compound	space group	method	remark	formation energy [eV atom⁻¹]
triclinic ScAsS4	P-1	HSE06+D3(BJ)	-	-1.01
MgCd2HgTe4	Pm	BEEF-vdW	-	-0.45
orthorhombic Ca2CuAuZn4Sn2	Amm2	r2SCAN	-	-0.36
tetragonal Nb2MoCu	P4/mmm	MACE-MPA-0 (machine-learned potential)	-	0.01
orthorhombic Au2B	Pnnm	r2SCAN+SOC	-	0.50
CaSrAgGa	F-43m	PET-OMAD-S (machine-learned potential)	-	-0.29
hexagonal Mg2CoSn	P6_3/mmc	SevenNet-0 (machine-learned potential)	-	-0.09
HfW2VC4	I4/mmm	LDA	doubtful: it includes the strain energy of another functional's geometry	-0.28
rhombohedral Sc2In2Ga3N7	R3m	LDA	doubtful: it includes the strain energy of another functional's geometry	-0.80
rhombohedral AuAgCl6	R-3	PET-MAD-S 1.6 (machine-learned potential)	-	-0.34
trigonal Ga3BN3P	P3m1	PBEsol	-	-0.53
Sr2Pd3	Immm	PBEsol	-	-0.57
Ba4Mg2PdAuSn4	Imm2	PET-OMat-S (machine-learned potential)	-	-0.58
orthorhombic Al2NP	Pmm2	MACE-MPA-0 (machine-learned potential)	-	-0.84
CoRh2Zn	P4/mmm	MACE-MPA-0 (machine-learned potential)	-	-0.08
rhombohedral Zn2SeTe	R3m	HSE06	doubtful: it includes the strain energy of another functional's geometry	-0.71
orthorhombic TaW2	Cmme	BLYP	doubtful: it includes the strain energy of another functional's geometry	0.00
SnAg4In3	P-6m2	PBEsol	-	0.06
monoclinic Zn6Se5O	Pm	AM05	-	-0.66
BaPd2	P6/mmm	LDA	-	-0.47
tetragonal MgZnPb2As4	I-4	TM	-	-0.01
gamma-SrRh2As2	-	r2SCAN	-	-0.90
hexagonal KPbSb	P6_3mc	PET-MAD-S 1.6+D3(BJ) (machine-learned potential)	-	-0.46
tetragonal Fr2AsOCl5	I4mm	r2SCAN	-	-1.39
trigonal Ti3Ta3Al2C4	P3m1	AM05	doubtful: it includes the strain energy of another functional's geometry	-0.76
orthorhombic HgBe3S2Se2	Cmm2	r2SCAN+D3(BJ)	doubtful: it includes the strain energy of another functional's geometry	-0.79
lithiowodginite (LiTa3O8)	-	r2SCAN	-	-3.04
trigonal Ba2SrS3	P-3m1	WC	-	-2.34
trigonal Hf3VP4	P3m1	LDA	-	-1.22
Ru3ZrSi2	P-3m1	LDA	-	-0.72
trigonal In3P2	P-3m1	PBEsol	-	0.06
Cr2Mn3Al	P4/mmm	MS-B86bl	-	-0.05